DFT results

We ran WC on zinc-blende SiGe (F-43m) and found that its empirical Vickers hardness estimate is 8.510 GPa, its speed of sound (longitudinal, polycrystalline) is 6.343 km/s, its polycrystalline shear wave velocity is 3.800 km/s and its elastic Debye temperature θD is 450.7 K.

When cubic ordered Si0.5Sn0.5 (F-43m, #216) is calculated with PBEsol, the empirical Vickers hardness estimate is 5.790 GPa, the speed of sound (longitudinal, polycrystalline) is 4.993 km/s, the polycrystalline shear wave velocity is 2.912 km/s and the elastic Debye temperature θD is 320.7 K.